HfRbAsS (space group Pmmn) by DFT-r2SCAN -> volume 30.7 Å³ per atom
Sc35Al12N25 (space group C2/m) by DFT-r2SCAN -> volume 13.8 Å³ per atom
rubidium gadolinium scandium oxide Rb₂GdScO₄ (space group P2/c) by PBEsol, at the excited state's structure -> depth of Ce³⁺'s 5d level below the conduction band 0.05 eV
intermetallic RbPt₃In₅Ga (space group Pmmn) by DFT-r2SCAN -> density 8.78 g/cm³, energy above competing phases 55 meV/atom, cohesive energy 3.76 eV/atom, states at Fermi level 0.37 per eV per atom
silver bismuth ruthenium fluoride Ag₂₀Bi₃RuF₃₂ (space group I4̄), (100) slab by DFT-r2SCAN -> surface energy 0.46 J/m²
titanium vanadium indium carbide TiVInC (space group P6₃mc), neutral vacant carbon site (Va_C), C-rich by DFT-PBEsol -> formation energy 3.31 eV
InRe3N6 (space group P6322) by DFT-HSE06 -> calculated least direct gap 1.08 eV, calculated band gap with spin-orbit coupling 1.05 eV
Ag2MgCl4 (space group Fd-3m) by r2SCAN+rVV10 -> volume 23.3 Å³ per atom
GaBiTeO₆ (space group P312) by DFT-HSE06 -> magnetic moment 0.00 μB per atom
CaNa₃Cs₄SbTe₃ (space group P4/nmm) by r2SCAN+rVV10 -> volume 40.4 Å³ per atom
Ho3Ni6Al2 (space group Im-3m) by DFT-r2SCAN -> density 8.72 g/cm³, energy above competing phases -24 meV/atom, states at Fermi level 0.53 per eV per atom
LiSbO3 (space group R-3), (0001) surface, against: InP by band alignment (HSE06, as a correction to r2SCAN+rVV10) -> barrier for electrons from InP by HSE06 at the most stable face 0.94 eV, barrier for holes from InP by HSE06 at the most stable face 2.52 eV, limiting barrier from InP by HSE06 0.94 eV